formula & symmetry & case & theory & ⟨δ⟩ relative to a ¹⁸⁹Ir Mössbauer source [mm/s] \\
\hline
W2Ru3Os3 & Pm & 189Os Mössbauer spectrum & r2SCAN & -1.00 \\